1. MgLaSi2 [I4_1/amd, tetragonal]: r2SCAN atomic volume 22 Å^3/atom